compound; symmetry; case; functional; remark; result
W; Im-3m; Br trapped at a vacancy, Br next to 14 W; RPBE on rescaled r²SCAN geometries; "not checked against measurements; the small cell strains the interstitial, raising its energy"; "binding energy Eb between the vacancy and the Br interstitial (zero-point vibrations omitted, positive if binding is favourable) 9.51 eV; trapping energy of interstitial bromine at the vacancy (positive if trapping is favourable, including r2SCAN zero-point energy) 9.55 eV"
Zn2SnO4; P4122; Ge on Zn's site, on the 4a site with 6 O neighbours at a mean 2.13 Å, in the growth that favours it most, with chemical potentials relative to the elements of -0.12 eV for Ge and -0.48 eV for Zn; r²SCAN with HSE06 band edges; "a lower state may be missing; not checked against measurements"; "energy of formation for net charge +2 with the electron chemical potential at the VBM -5.05 eV; formation energy with the Fermi level at midgap -1.78 eV"
CH₃C* → CH₂C* + H* step on the Si-terminated IrSi(011) slab (axes b < a < c); -; -; r²SCAN+rVV10//rev-vdW-DF2; the same calculation in rev-vdW-DF2 missed its lab check; forward activation barrier from the adsorbed reactant 0.56 eV
hexagonal La2O3; P-3m1; C on La's site, with the pure elements as reservoirs; r²SCAN with HSE06 band edges; not checked against measurements; "formation energy with the Fermi level at midgap 7.31 eV; ground-state defect charge for EF − EV = Eg/2 1 e"
fluorine-on-oxygen substitutional defect in amorphous indium-gallium-zinc oxide (In:Ga:Zn molar ratio of 4:2:3); -; EF at CBM, vs. ½F₂ and ½O₂, original O-site coordination: 1 Zn (1.94 Å) + 3 In (2.12, 2.24, 2.28 Å); r²SCAN; "a learned potential made the glass; not checked against measurements; one site in one model; in a larger cell the conduction band may take its electrons"; defect formation energy, q = -1 0.04 eV
monoclinic indium gallium zinc oxide; P2/m; Mn_Ga, Ga and Zn ordered in rows, charge +1, spin 3/2, about Cs symmetry, nucleus: O with 1 Mn at 1.78 Å and 2 Zn at 2.04 Å, 1.78 Å from the atom with the most spin; HSE06; -; "principal component of A(¹⁷O) with the smallest absolute value -10.2 MHz; ¹⁷O principal hyperfine coupling constant (middle by magnitude) -12.5 MHz; largest-magnitude principal value of the ¹⁷O hyperfine tensor 16.0 MHz; A_iso^core(¹⁷O) -1.26 MHz"
Si(100)-(2×1), with one Cl on each dimer atom; -; reaction Cl* + GeH4 → H* + GeH3Cl, 1.18 nm² cell, gas at 10 Pa; transition-state theory on r²SCAN+rVV10; this method missed its lab check on sticking probabilities; "lg(r_net / s⁻¹) per site, competing pathways excluded, T = 150 °C -17.0; lg(r_net / s⁻¹) per site, competing pathways excluded, T = 250 °C -13.4; lg(r_net / s⁻¹) per site, competing pathways excluded, T = 350 °C -10.9; lg(r_net / s⁻¹) per site, competing pathways excluded, T = 450 °C -9.1"
B at the Σ11 (113)[1-10] symmetric tilt grain boundary in bcc Mo; -; interstitial, 1.01 solute atoms per nm²; r²SCAN; -; "closest B-Mo approach 2.20 angstrom; Bader-analysis charge state of the boron solute (negative = electrons gained) -1.15 e; increase in normal expansion over the pure, solute-free grain boundary 0.03 angstrom"
B substituting for Si at the coincidence interface of tetragonal MoSi2(110) with Si-terminated 3C-SiC(111); -; Si-site substitutional solute 1.1 Å off the interface plane, 1 solute per 0.71 nm², 4:9 surface-cell ratio, 0.1° in-plane rotation, SiC under -2% and -2.3% strain; r²SCAN; "not checked against measurements; an idealized interface, with no sites tried inside the SiC"; solute segregation energy, referenced to a substitutional site in bulk MoSi₂ (negative values favour segregation) 0.09 eV
Mg+Ti co-substituted GaN in the zinc blende structure (cation site fractions: Mg 4.17%, Ti 4.17%); -; stress-free, Ga₄₄Mg₂Ti₂N₄₈ SQS supercell, one configuration; r²SCAN+rVV10; -; "effective coordination number of nitrogen 4.0; average bond length of N 1.947 angstrom"
reaction Ir(EtCp)(chd)(g) + 69/4 O2(g) → Ir(s) + 13 CO2(g) + 17/2 H2O(g); -; chd: 1,3-cyclohexadiene; CCSD(T) with measured sublimation enthalpies; -; reaction enthalpy at 298 K -76.73 eV
hydroxylated α-Al2O3(0001), with 15.3 bridging OH per nm²; -; "C atom (in C13H17HfO; bonded to 3 H and O) of the adsorbed product of the step O-H* + Hf(MeCp)2Me(OMe) → O-Hf(MeCp)2(OMe)* + CH4, coverage 0.73 per nm²"; PBEsol ΔSCF on r²SCAN+rVV10 geometries; "not checked against measurements; the product may have lower forms"; core-level C 1s binding-energy shift (relative to C bonded to 3 H and O in gaseous Hf(MeCp)2Me(OMe)) -1.25 eV
rutile tin(IV) oxide; -; Ti_Sn, charge +1, spin 1/2, about C2v symmetry, nucleus: O with 1 Ti at 1.97 Å and 2 Sn at 2.09 Å, 2.79 Å from the atom with the most spin, mean of 4 alike; HSE06; -; "principal component of A(¹⁷O) with the smallest absolute value 0.87 MHz; ¹⁷O principal hyperfine coupling constant (middle by magnitude) 0.98 MHz; largest-magnitude principal value of the ¹⁷O hyperfine tensor -11.5 MHz; A_iso^core(¹⁷O) 3.31 MHz"
the gas-phase dissociation Cu(PH3)⁺ → Cu⁺ + PH3; -; -; ωB97M-V//ωB97X-D3(BJ); not checked against measurements; D(0 K) 2.39 eV
HfCl₄ on hydroxylated wz-ZnO(10-10) (3.0 terminal OH, 3.0 bridging OH, 3.0 H₂O per nm²); -; molecular adsorbate, areal density 0.75 nm⁻²; RPA+rSE@PBEsol//r²SCAN+rVV10; "not checked against measurements; a bond of the surface opens"; adsorption energy (negative if bound) -2.38 eV
the aqueous oxidation of the Ge-Si bond of Ge(SiH3)(OH)2-SiH3 (a cluster model of SiGe) by H2O2; -; 6 further explicit waters, etchant at 1 mol/L, multistep oxidation; ωB97M-V/C-PCM//B3LYP-D4; "this method missed its lab check; no saddle was found, so a constrained structure stands in for it"; G(TS2) − G(separated reactants) for the Ge–Si bond-breaking step at 25 °C 45.1 kJ/mol
isolated neutral Kr–Ta atom pair; -; head-on approach along the lowest potential curve found, at the stated c.m. energy; scalar-relativistic CCSD(T); "not checked against measurements; lacks spin-orbit coupling, which matters here"; "classical turning point at 1 eV 2.393 angstrom; classical turning point at 3 eV 2.101 angstrom; classical turning point at 10 eV 1.792 angstrom; classical turning point at 30 eV 1.499 angstrom; classical turning point at 100 eV 1.190 angstrom"
gaseous PbOCl2; -; name: dichlorooxolead; ωB97X-D3(BJ); -; "harmonic wave number ν̃ of vibration 1 of 6 in order of increasing energy 94 cm-1; harmonic wave number ν̃ of vibration 2 of 6 in order of increasing energy 107 cm-1; harmonic wave number ν̃ of vibration 3 of 6 in order of increasing energy 116 cm-1; harmonic wave number ν̃ of vibration 4 of 6 in order of increasing energy 351 cm-1; harmonic wave number ν̃ of vibration 5 of 6 in order of increasing energy 365 cm-1; harmonic wave number ν̃ of vibration 6 of 6 in order of increasing energy 741 cm-1"
the gas-phase dissociative electron attachment e⁻ + MoClI → MoI + Cl⁻; -; -; r²SCAN-D4//ωB97X-D3(BJ); not checked against measurements; 0 K thermochemical threshold energy 0.33 eV
added Si atom in a-Ta₇₅Si₂₅; -; initial guess: largest voids, structure relaxed, mean across sites; RPBE on r²SCAN geometries; "not checked against measurements; a learned potential made the glass"; formation energy with μ_Si = E(bulk Si) 0.04 eV
gaseous AlCl2(OSiMe3); -; name: dichloro(trimethylsiloxo)aluminium; PBE0-D3(BJ)//ωB97X-D3(BJ); not checked against measurements; "vertical ionisation energy (VIE) 10.05 eV; first adiabatic ionization energy 9.20 eV; adiabatic electron affinity Eea 1.12 eV; negative-ion vertical detachment energy 2.55 eV"
amorphous oxide of Ga and Zn in the atomic ratio 5:1; -; "O atom (neighbours Ga at 1.85 Å (which has 4 O), Ga at 1.90 Å (4 O), Zn at 2.16 Å (4 O), Ga at 2.17 Å (4 O); 2.48 Å from the defect) at an O vacancy holding one H (charge 0; as H on metal; the missing O was bonded to 2 Ga and 1 Zn; nearest metals Ga at 1.8 Å, Zn at 2.0 Å, Ga at 2.2 Å, Ga at 2.6 Å and Ga at 2.8 Å)"; HSE06 on r²SCAN geometries; "a learned potential made the glass; this form is never the stable one in HSE06"; "s-projected atomic spin population (PAW sphere) 0.007 electrons; p spin population ρp inside the atom's PAW sphere 0.029 electrons"
triclinic hafnium zirconate; P-1; Si_Zr, atomically ordered alloy; G0W0@r²SCAN + r²SCAN relaxation energies; "the host's gap may be too narrow; not converged with the cell's size; not checked against measurements"; (2−/−) double acceptor level above the valence band 5.12 eV
amorphous 1:3:2 indium-gallium-zinc oxide; -; "In atom (neighbours O at 2.09, 2.10, 2.16, 2.19 and 2.23 Å; nearest metal Ga at 3.16 Å; 2.49 Å from the defect) at an O vacancy (charge +1; the missing O was bonded to 3 In and 1 Ga; nearest metals Ga at 1.8 Å, In at 2.4 Å, In at 2.5 Å, In at 2.6 Å and Zn at 3.0 Å)"; r²SCAN; "not checked against measurements; a learned potential made the glass; this method's Ga and In couplings were 30 to 70% too small in two measured radicals; the isotropic part lacks core polarization; this form is never the stable one in HSE06"; "isotropic ¹¹⁵In HFCC 112 MHz; weakest principal hyperfine coupling to the indium-115 nucleus 108 MHz; principal value of A(¹¹⁵In) with the second-largest magnitude 108 MHz; ¹¹⁵In HFCC (largest-magnitude principal component) 119 MHz"
clean Si-Co-Si trilayer-terminated CoSi₂(111); -; "Cl atom (bonded to Zr; one of 2 alike) of intact adsorbed ZrCl4, adsorption density 0.91 nm⁻²"; r²SCAN on r²SCAN+rVV10 geometries; at best metastable, as a reacted form is lower; "Q_Bader of Cl (ground state) -0.61 e; atoms-in-molecules (AIM) charge on Cl with the core vacancy present and its charge counted 0.03 e; screening electrons gained by the adsorbate with the core hole (Bader count, which overstates charge transfer) 0.60; CLS_max − CLS_min for Cl 2p3/2 over like atoms (initial state) 0.35 eV"
polar orthorhombic (Pca21) Hf0.5Zr0.5O2 with Ce on 6.25% of the cation sites; -; (001) film at 0% biaxial strain, one quasi-random Hf15Zr15Ce2O64 cell, single domain, axis 1 the long one and 3 along the polarization as counted from fluorite; LDA; not checked against measurements; "C44 88 GPa; C55 91 GPa; C66 129 GPa"
ZrO₂ in non-crystalline form; -; reaction Zr-O + NH3 → Zr-NH2 + H-O of one molecule with one Zr-O bond, one representative bond, d(Zr–O) = 2.05 Å, forming ∠Zr–O–Zr = 98° and 140°, attacked Zr bound to 7 O, leaving O to 3 Zr; PBE0-D3(BJ) on r²SCAN+rVV10 geometries; "a learned potential made the glass; the attacked bond doesn't fully break"; "computed band gap Eg at Γ for the transition structure 5.49 eV; computed supercell band gap at Γ in the product state 5.49 eV"
clean (111) surface of copper; -; etch step NF3(g) → F (on 3 Cu) + NF2 (on 1 Cu) (NF3 breaking its N-F bond), simulation cell with a 0.88 nm² cross-section parallel to the surface; rev-vdW-DF2//r²SCAN+rVV10; not checked against measurements; "adsorption energy of the reactant in the initial state, negative when bound -0.10 eV; energy of reaction, separated reactants to product -1.60 eV"
hydrogen-covered (0001) surface of 4H-SiC; -; neutral N atom on Si's site, calculated in a cell of 0.98 square nanometers; r²SCAN+rVV10; "includes a rearrangement of the surface; the dopant has lost some of that site's bonds"; "change in the cell's outward dipole (with N in the top atomic layer, from the slab with N in the fifth atomic layer) 0.05 e Å; change in the cell's outward dipole (with N in the third atomic layer, from the slab with N in the fifth atomic layer) 0.03 e Å"
gaseous BCl3(PMe3); -; name: trichloro(trimethylphosphine)boron; binary-encounter-Bethe (BEB) theory on Hartree-Fock orbitals with an ωB97M-V threshold; not checked against measurements; "total electron ionization cross section at 70 eV 22.6 Å²; total electron ionization cross section at 100 eV 21.8 Å²; total electron ionization cross section at 200 eV 17.0 Å²; total electron ionization cross section at 500 eV 9.76 Å²; total electron ionization cross section at 1000 eV 5.86 Å²"
bare Ru(0001) versus amorphous HfO2 with 6.7 OH per nm²; -; "initial uptake of MoO2Cl2 after the inhibitor butylphosphonic acid (100 Pa; a layer with a one-molecule gap in each cell wherever it stays), precursor at 10 Pa"; transition-state theory on optB88-vdW//r²SCAN+rVV10 (no better than guessing on published processes); "r2SCAN+rVV10 missed its lab check on sticking probabilities; first steps on ideal surfaces, not a film's selectivity; one patch of a glass that a learned potential made; the limits are for a further step that takes 1 s or no time; this approach missed its lab check on selectivity; uptake on HfO2 is rough"; "lower bound on the uptake rate on Ru(0001) relative to that on HfO₂ at 250 °C, as log10 0.1; upper limit of log10 of the uptake rate on Ru(0001) over that on HfO₂ at 250 °C 2.9"
gaseous Mg(iPr-amd); -; name: (N,N'-diisopropylacetamidinato)magnesium; ωB97M-V//ωB97X-D3(BJ); -; "Mg 3s contribution to the orbital occupied by the extra electron at the optimized anion geometry 71 %; N 2p contribution to the orbital occupied by the extra electron at the optimized anion geometry 6 %; fraction of the excess-electron orbital not spanned by the occupied free-atom shells at the anion equilibrium geometry 18 %; r_rms of the extra electron's orbital in the relaxed anion 2.6 angstrom"